Calculations on the C-H pair (C_Al–H_i) in α-Al2O3 (R-3c, No. 167) (charge -1, spin 1/2, about C1 symmetry, nucleus: O with 1 C at 1.40 Å and 3 Al at 1.83 to 2.20 Å, 1.4 Å from the atom with the most spin) with HSE06 hybrid DFT (remark: this charge is never the stable one) yield a principal component of A(¹⁷O) with the smallest absolute value of -5.68 MHz, an oxygen-17 hyperfine interaction tensor eigenvalue with the middle absolute value of -8.07 MHz, a ¹⁷O A-tensor eigenvalue of largest magnitude of -52.7 MHz and a core-polarization contribution to the ¹⁷O isotropic hyperfine coupling constant of 9.85 MHz.

Calculations on the Al-F pair (Al_Hf–F_O) in monoclinic HfO2 (charge +1, spin 1/2, on the O site with 3 Hf at a mean 2.08 Å, about C1 symmetry, nucleus: O with 3 Hf at 2.05 to 2.15 Å, 2.67 Å from the atom with the most spin) with HSE06 hybrid DFT (remark: a lower, rearranged state exists) yield a principal component of A(¹⁷O) with the smallest absolute value of 1.22 MHz, an oxygen-17 hyperfine interaction tensor eigenvalue with the middle absolute value of 1.52 MHz, a ¹⁷O A-tensor eigenvalue of largest magnitude of -32.2 MHz and a core-polarization contribution to the ¹⁷O isotropic hyperfine coupling constant of 9.36 MHz.

Calculations on C at the O position in ZrHfO4 (Pc, No. 7) (polar orthorhombic phase, Hf and Zr in alternate (001) planes, charge -1, spin 1/2, on the O site with 2 Hf and 2 Zr at a mean 2.19 Å, about C1 symmetry, nucleus: O with 2 Hf at 2.13 to 2.23 Å and 2 Zr at 2.17 to 2.28 Å, 2.55 Å from the atom with the most spin) with HSE06 hybrid DFT (remark: this charge is never the stable one) yield a principal component of A(¹⁷O) with the smallest absolute value of -14.1 MHz, an oxygen-17 hyperfine interaction tensor eigenvalue with the middle absolute value of -14.2 MHz, a ¹⁷O A-tensor eigenvalue of largest magnitude of -39.6 MHz and a core-polarization contribution to the ¹⁷O isotropic hyperfine coupling constant of 6.46 MHz.

Calculations on the N-Zn pair (N_O–Zn_i) in ZnO (charge +2, spin 1/2, about C1 symmetry, nucleus: O with 4 Zn at 1.92 to 2.02 Å, 3.22 Å from the atom with the most spin) with HSE06 hybrid DFT yield a principal component of A(¹⁷O) with the smallest absolute value of 0.94 MHz, an oxygen-17 hyperfine interaction tensor eigenvalue with the middle absolute value of 0.99 MHz, a ¹⁷O A-tensor eigenvalue of largest magnitude of -20.5 MHz and a core-polarization contribution to the ¹⁷O isotropic hyperfine coupling constant of 6.14 MHz.

With HSE06 hybrid DFT, we obtain for C on Si's site next to Ga on Si's site in α-quartz SiO2 (P3221) (charge 0, spin 1/2, about C1 symmetry, nucleus: O with 2 Si at 1.60 to 1.62 Å, 2.58 Å from the atom with the most spin) a principal component of A(¹⁷O) with the smallest absolute value of 6.21 MHz, an oxygen-17 hyperfine interaction tensor eigenvalue with the middle absolute value of 6.23 MHz, a ¹⁷O A-tensor eigenvalue of largest magnitude of -20.5 MHz and a core-polarization contribution to the ¹⁷O isotropic hyperfine coupling constant of 7.14 MHz.

With HSE06 hybrid DFT, we obtain for interstitial N in ZnGaInO4 (P2/m, No. 10) (Ga and Zn ordered in rows, charge +1, spin 1, about Cs symmetry, nucleus: O with 1 Zn at 2.00 Å and 3 In at 2.14 to 2.17 Å, 2.84 Å from the atom with the most spin, mean of 2 alike) (remark: this charge is never the stable one) a principal component of A(¹⁷O) with the smallest absolute value of -1.35 MHz, an oxygen-17 hyperfine interaction tensor eigenvalue with the middle absolute value of -2.25 MHz, a ¹⁷O A-tensor eigenvalue of largest magnitude of -7.81 MHz and a core-polarization contribution to the ¹⁷O isotropic hyperfine coupling constant of 1.82 MHz.

Calculations on the B-H pair (B_Si–H_i) in sinoite (Si2N2O) (charge +1, spin 1/2, about C1 symmetry, nucleus: O with 2 Si at 1.61 to 1.64 Å, 2.77 Å from the atom with the most spin) with HSE06 hybrid DFT yield a principal component of A(¹⁷O) with the smallest absolute value of 1.22 MHz, an oxygen-17 hyperfine interaction tensor eigenvalue with the middle absolute value of 1.31 MHz, a ¹⁷O A-tensor eigenvalue of largest magnitude of -11.8 MHz and a core-polarization contribution to the ¹⁷O isotropic hyperfine coupling constant of 3.39 MHz.

Calculations on N at the O position in m-ZrO2 (charge 0, spin 1/2, on the O site with 3 Zr at a mean 2.09 Å, about C1 symmetry, nucleus: O with 3 Zr at 2.04 to 2.17 Å, 2.79 Å from the atom with the most spin) with HSE06 hybrid DFT (remark: this charge is never the stable one) yield a principal component of A(¹⁷O) with the smallest absolute value of -5.58 MHz, an oxygen-17 hyperfine interaction tensor eigenvalue with the middle absolute value of -5.87 MHz, a ¹⁷O A-tensor eigenvalue of largest magnitude of -22.8 MHz and a core-polarization contribution to the ¹⁷O isotropic hyperfine coupling constant of 4.61 MHz.

With HSE06 hybrid DFT, we obtain for Mg on In's site next to a vacancy of In in bixbyite In2O3 (Ia-3) (charge 0, spin 1, on the In site with 6 O at a mean 2.18 Å and the In site with 6 O at a mean 2.19 Å, about C1 symmetry, nucleus: O with 1 O at 1.21 Å, 1.21 Å from the atom with the most spin) a principal component of A(¹⁷O) with the smallest absolute value of 48.1 MHz, an oxygen-17 hyperfine interaction tensor eigenvalue with the middle absolute value of -83.9 MHz, a ¹⁷O A-tensor eigenvalue of largest magnitude of -87.7 MHz and a core-polarization contribution to the ¹⁷O isotropic hyperfine coupling constant of 72.2 MHz.

Calculations on C at the O position in MgO (charge 0, spin 1, about D3d symmetry, nucleus: O with 6 Mg at 2.10 Å, 5.95 Å from the atom with the most spin, mean of 6 alike) with HSE06 hybrid DFT yield a principal component of A(¹⁷O) with the smallest absolute value of -0.07 MHz, an oxygen-17 hyperfine interaction tensor eigenvalue with the middle absolute value of -0.10 MHz, a ¹⁷O A-tensor eigenvalue of largest magnitude of -0.56 MHz and a core-polarization contribution to the ¹⁷O isotropic hyperfine coupling constant of 0.09 MHz.

Calculations on the N-vacancy pair (N_O–V_Ga) in β-Ga2O3 (C2/m, No. 12) (charge +3, spin 1/2, on the Ga site with 4 O at a mean 1.84 Å and the O site with 3 Ga at a mean 1.91 Å, about Cs symmetry, nucleus: O with 3 Ga at 1.86 to 1.92 Å, 3.89 Å from the atom with the most spin) with HSE06 hybrid DFT yield a principal component of A(¹⁷O) with the smallest absolute value of -6.37 MHz, an oxygen-17 hyperfine interaction tensor eigenvalue with the middle absolute value of -6.38 MHz, a ¹⁷O A-tensor eigenvalue of largest magnitude of -10.8 MHz and a core-polarization contribution to the ¹⁷O isotropic hyperfine coupling constant of 0.98 MHz.

With HSE06 hybrid DFT, we obtain for interstitial O in 4H-SiC (P6_3mc, No. 186) (4H polytype, charge +1, spin 1/2, about Cs symmetry, nucleus: O with 1 C at 1.39 Å and 2 Si at 1.76 Å, part of the defect, 1.39 Å from the atom with the most spin) a principal component of A(¹⁷O) with the smallest absolute value of 6.17 MHz, an oxygen-17 hyperfine interaction tensor eigenvalue with the middle absolute value of 7.18 MHz, a ¹⁷O A-tensor eigenvalue of largest magnitude of -23.7 MHz and a core-polarization contribution to the ¹⁷O isotropic hyperfine coupling constant of 6.33 MHz.